{"formula": "cubic Al (aluminum)", "sg": "Fm-3m", "case": "(111) cleavage through a layer of interstitial H, hydrogen sheet concentration 29.04/nm², equivalent to 2 in each primitive planar cell, neutral supercell, split at an interlayer distance of 2.30 Å", "xc": "RPBE on rescaled r²SCAN geometries", "remark": "not checked against measurements; the guests by themselves already part the crystal", "rigid ΔW_sep per H atom (doped minus pure crystal) [eV]": -0.08, "peak cohesive stress in unrelaxed cleavage, approximated by the stress at r2SCAN's peak-stress opening [GPa]": 9.06, "relative change in maximum cleavage stress with respect to the pristine crystal, estimated at the separation where the r²SCAN traction peaks [%]": -16.2}
{"formula": "cubic Mo (molybdenum)", "sg": "Im-3m", "case": "(100) cleavage through a layer of interstitial H, hydrogen sheet concentration 10.07/nm², equivalent to 1 in each primitive planar cell, neutral supercell, split at an interlayer distance of 1.58 Å", "xc": "PBEsol on rescaled r²SCAN geometries", "remark": "not checked against measurements; may be of another magnetic state", "rigid ΔW_sep per H atom (doped minus pure crystal) [eV]": -0.81, "peak cohesive stress in unrelaxed cleavage, approximated by the stress at r2SCAN's peak-stress opening [GPa]": 35.0, "relative change in maximum cleavage stress with respect to the pristine crystal, estimated at the separation where the r²SCAN traction peaks [%]": -17.0}
{"formula": "Co", "sg": "P63/mmc", "case": "cleavage through a sheet of interstitial H in the (0001) plane, 6.37 H per nm² or 1 per 3 primitive cells of the plane, neutral cell, cut between atomic planes 1.98 Å apart", "xc": "r²SCAN on rescaled PBEsol geometries", "remark": "not checked against measurements", "rigid ΔW_sep per H atom (doped minus pure crystal) [eV]": -0.75, "rigid-block cohesive strength estimated at the separation of maximum traction in PBEsol [GPa]": 31.2, "relative change in maximum cleavage stress compared with the pristine crystal, estimated at the PBEsol peak-stress separation [%]": -9.6}
{"formula": "cubic Cu (copper)", "sg": "Fm-3m", "case": "(110) cleavage through a layer of interstitial H, H areal density 2.77 nm⁻², i.e. 1 per 4 in-plane primitive cells, uncharged cell, interlayer spacing 1.26 Å at the cut", "xc": "RPBE on rescaled r²SCAN geometries", "remark": "not checked against measurements", "rigid ΔW_sep per H atom (doped minus pure crystal) [eV]": -0.41, "peak cohesive stress in unrelaxed cleavage, approximated by the stress at r2SCAN's peak-stress opening [GPa]": 16.8, "relative change in maximum cleavage stress with respect to the pristine crystal, estimated at the separation where the r²SCAN traction peaks [%]": -3.9}
{"formula": "hexagonal AlN (aluminum nitride)", "sg": "P6_3mc", "case": "(10-10) cleavage through a layer of interstitial H, B4 structure, planar density of hydrogen atoms 6.47/nm², equivalent to 1 in each primitive cell of the plane, zero net cell charge, atomic layers 1.79 Å apart at the cleavage plane, each half ending in Al and N", "xc": "r²SCAN+rVV10 on r²SCAN geometries", "remark": "not checked against measurements", "rigid ΔW_sep per H atom (doped minus pure crystal) [eV]": -1.11, "peak cohesive stress in unrelaxed cleavage, approximated by the stress at r2SCAN's peak-stress opening [GPa]": 38.9, "relative change in maximum cleavage stress with respect to the pristine crystal, estimated at the separation where the r²SCAN traction peaks [%]": -14.2}
{"formula": "hexagonal SiC (silicon carbide)", "sg": "P6_3mc", "case": "(0001) cleavage through a layer of interstitial H, 4H crystal, H sheet density 24.4 × 10¹⁴ cm⁻² (2 per primitive planar cell), no net cell charge, split between atomic layers 1.89 Å apart, exposing Si on one face and C on the other", "xc": "r2SCAN meta-GGA", "remark": "not checked against measurements; may depend on the slab's thickness; the guests by themselves already part the crystal", "rigid ΔW_sep per H atom (doped minus pure crystal) [eV]": -1.89}